First-principles data

According to r2SCAN+rVV10, tricarbonyl(trimethylenemethane)ruthenium adsorbed on a full inhibitor layer of (dimethylamino)trimethylsilane (bound by SiMe3(NMe2) → SiC5H14N* + ½ H2; 1.9 per nm²), less one molecule per cell, on clean ruthenium (0001) surface (in-plane cell area 1.57 nm²) has a shortest Ru(molecule)–Ru(surface) distance of 2.62 angstrom, a shortest adsorbate–surface C–Ru distance (C of the adsorbate, Ru of the surface) of 1.95 angstrom, a vertical distance of the precursor's Ru above the undisturbed layer's highest heavy atom of -2.3 angstrom and a net charge of the adsorbed molecule by Bader charge analysis of -1.38 e.